DFT results

Compound	Symmetry	Theory	Result
K4UO2(PO4)2	P42/nmc	r²SCAN	hole Fröhlich coupling constant 15.3; ⟨ħω_LO⟩ 45 meV
Y3GaS6	Cmc21	r²SCAN	hole Fröhlich coupling constant 1.56; E_bind of the hole polaron 62 meV; polaron-renormalized hole effective mass 1.0 m_0; ⟨ħω_LO⟩ 39 meV
TiF4	P-1	r2SCAN+rVV10 and r2SCAN	hole Fröhlich coupling constant 10.5; ⟨ħω_LO⟩ 59 meV
MgAl2Te4	I-4	r2SCAN+rVV10 and r2SCAN	hole Fröhlich coupling constant 1.18; E_bind of the hole polaron 42 meV; polaron-renormalized hole effective mass 1.9 m_0; ⟨ħω_LO⟩ 35 meV
Ca5GeSe6	C2/m	r2SCAN+rVV10 and r2SCAN	hole Fröhlich coupling constant 3.92; E_bind of the hole polaron 95 meV; polaron-renormalized hole effective mass 4.2 m_0; ⟨ħω_LO⟩ 23 meV
ErZnAsO	P4/nmm	r²SCAN	hole Fröhlich coupling constant 1.32; E_bind of the hole polaron 41 meV; polaron-renormalized hole effective mass 0.58 m_0; ⟨ħω_LO⟩ 30 meV
2H-Ge0.5Si0.5	-	r²SCAN	hole Fröhlich coupling constant 0.001; E_bind of the hole polaron 0.026 meV; polaron-renormalized hole effective mass 0.34 m_0; ⟨ħω_LO⟩ 51 meV
Zr6O11	Pmm2	r²SCAN	hole Fröhlich coupling constant 3.64; E_bind of the hole polaron 222 meV; ⟨ħω_LO⟩ 57 meV
Ti(SeO3)2	P21/c	r²SCAN	hole Fröhlich coupling constant 6.79; ⟨ħω_LO⟩ 69 meV
Cs2TiF6	P-3m1	r²SCAN	hole Fröhlich coupling constant 27.4; ⟨ħω_LO⟩ 32 meV
C6H12MgO14P2	P-1	r2SCAN+rVV10 and r2SCAN	hole Fröhlich coupling constant 6.87; ⟨ħω_LO⟩ 82 meV
Ba6TeSe3S2	C2/m	r2SCAN+rVV10 and r2SCAN	hole Fröhlich coupling constant 2.59; E_bind of the hole polaron 63 meV; polaron-renormalized hole effective mass 1.1 m_0; ⟨ħω_LO⟩ 23 meV
Cu2WTe4	I-42m	r2SCAN+rVV10 and r2SCAN	hole Fröhlich coupling constant 0.089; E_bind of the hole polaron 1.4 meV; polaron-renormalized hole effective mass 0.62 m_0; ⟨ħω_LO⟩ 16 meV
Cs2Zn3S4	Ibam	r2SCAN+rVV10 and r2SCAN	hole Fröhlich coupling constant 2.90; E_bind of the hole polaron 86 meV; polaron-renormalized hole effective mass 2.5 m_0; ⟨ħω_LO⟩ 28 meV
BaAu2(SO4)4	C2/m	r²SCAN	hole Fröhlich coupling constant 11.5; ⟨ħω_LO⟩ 44 meV
BaNpO4(OH)·H2O	P-1	r²SCAN	hole Fröhlich coupling constant 7.41; ⟨ħω_LO⟩ 44 meV
LiNbO2 (lithium niobite)	R3m	r²SCAN	hole Fröhlich coupling constant 0.855; E_bind of the hole polaron 53 meV; polaron-renormalized hole effective mass 0.81 m_0; ⟨ħω_LO⟩ 59 meV
monazite-type lanthanum vanadate	-	r²SCAN	hole Fröhlich coupling constant 5.32; E_bind of the hole polaron 299 meV; ⟨ħω_LO⟩ 52 meV
Rb2MoAs2O9	P-1	r²SCAN	hole Fröhlich coupling constant 12.7; ⟨ħω_LO⟩ 44 meV